Within r²SCAN, an O atom (bonded to 1 In, 1 Ga and 2 Zn; 2.56 Å from the defect) at an O vacancy holding one H (charge -1; as H on metal; the missing O was bonded to 1 In, 1 Ga and 1 Zn; nearest metals In at 1.7 Å, Ga at 1.8 Å, Zn at 2.1 Å, Zn at 2.8 Å and Ga at 3.1 Å) in amorphous InGaZnO₄ cooled from the melt at 3 K/ps (remark: not checked against measurements; a learned potential made the glass; metals trap two of the electrons, and in HSE06 such forms are almost never as stable as charge +1; without the cell's charged background, about 0.2 eV higher per unit of positive charge; with the core hole its sign may differ) is found to have a ΔEB(O 1s, initial state) with respect to the pristine-film O average of 0.19 eV and an initial-state O 1s core-level shift (CLS) from the same atom's binding energy in the pristine structure of -0.10 eV.